With r²SCAN, we obtain for CuAuSn [F-43m] a shear elastic modulus of 19 GPa and an elastic modulus of 53 GPa.
With r²SCAN, we obtain for SrMg9Ga3 [C2/m] a shear elastic modulus of 26 GPa and an elastic modulus of 64 GPa.
Calculations on the (1 1 -1) facet of Ti5N2 [C2/c] with r²SCAN yield a work function of 3.37 eV.
Calculations on Hg2TeS [Cm] with r2SCAN+rVV10 yield a net spin moment of 0.00 Bohr magnetons per atom.
With r²SCAN, we obtain for Ga3SiCN3 [Pm] a bulk modulus of 205 GPa.
With r²SCAN, we obtain for Mn4Co5Ga [R-3m] a shear elastic modulus of 98 GPa and an elastic modulus of 248 GPa.
With r²SCAN, we obtain for Sr2SiO4 [Pnma] a crystal density of 3.96 g/cc, a decomposition energy (negative if stable) of 53 meV/atom and a cohesive energy per atom of 6.05 eV per atom. Experiment gives it a density of 4.5 g/cm³ (orthorhombic, 298 K).
With r²SCAN, we obtain for Ho4Sb3 [I-43d] (remark: 4f moments left out) a net spin moment of 0.00 Bohr magnetons per atom.
Calculations on RbCuO2 [Cmcm] with derived from HSE06, and from the study of self-trapping (r2SCAN, with the carrier's self-interaction removed), with any spin-orbit correction yield a computed energy gap, corrected for any spin-orbit coupling, minus the depth of the self-trapped electron state below the CBM of 2.08 eV.
With r²SCAN, we obtain for Sr2Si3 [P21/m] a crystal density of 3.44 g/cc, a decomposition energy (negative if stable) of 11 meV/atom, a cohesive energy per atom of 3.98 eV per atom and a DOS at E_F of 0.30 per eV per atom. Experimentally, Sr2Si3 (phase not stated) has a density of 3.197 g/cm³ (X-ray).
With RPBE, we obtain for HgCdTeSe [R3m] (remark: relaxed again to a volume 10% larger than its try's) an E_ads(H) from RPBE of 0.82 eV.
With r²SCAN, we obtain for Cu2Ga2TeSe3 [C2] a cell volume per atom of 23.1 Å³ per atom.
With r2SCAN+rVV10, we obtain for ordered In0.875Ga0.125Sb [F-43m] (remark: without spin-orbit coupling) a computed E_gap of 0.00 eV.
With r²SCAN, we obtain for Li3TcN3 [P21/c] a crystal density of 3.34 g/cc, a decomposition energy (negative if stable) of 92 meV/atom and a cohesive energy per atom of 4.20 eV per atom.
Calculations on Mg8Sc15TiO32 [R-3m] with PBE0 yield an enthalpy of formation of -3.42 eV per atom.
With r²SCAN, we obtain for the (0 1 3) facet of YMgCo2Ni2 [Imm2] a surface energy γ of 1.77 J/m^2.